* monoclinic TaNaTe2 (space group Cm, #8): HSE06 calculated minimum vertical gap between the valence and conduction bands 1.00 eV
* rhombohedral NiMgF6 (space group R-3, #148): r2SCAN calculated minimum vertical gap between the valence and conduction bands 2.13 eV
* trigonal Bi2BaO6 (space group P-31m, #162): HSE06 calculated minimum vertical gap between the valence and conduction bands 2.67 eV; vs experimental value: optical gap 1.93 eV (diffuse reflectance)
* monoclinic MgLiCl3 (space group C2/m, #12): HSE06 calculated minimum vertical gap between the valence and conduction bands 6.81 eV
* hexagonal GdCsO2 (space group P63/mmc, #194): r2SCAN calculated minimum vertical gap between the valence and conduction bands 3.23 eV
* TiO(SO4) (space group C2/c): HSE06 calculated minimum vertical gap between the valence and conduction bands 4.32 eV
* monoclinic NbS2Cl2 (space group C2/m, #12): HSE06+D3 calculated minimum vertical gap between the valence and conduction bands 2.40 eV, density 3.67 g/cc; vs experimental value: density 3.45 g/cm³ (monoclinic, X-ray density)
* rhombohedral LiClO3 (space group R-3, #148): HSE06 calculated minimum vertical gap between the valence and conduction bands 6.78 eV